r2SCAN+U, by a search for non-collinear orders gives mullite-type Bi2Fe4O9 a total magnetic moment allowing for noncollinear order of 0.00 μB per formula unit.

r2SCAN, by a search for non-collinear orders gives Er2Mn2O7 pyrochlore (remark: 4f moments left out) a total magnetic moment allowing for noncollinear order of 6.00 μB per formula unit.

r2SCAN, by a search for non-collinear orders predicts that Fe2MnSi (Fm-3m) has a total magnetic moment allowing for noncollinear order of 0.00 μB per formula unit.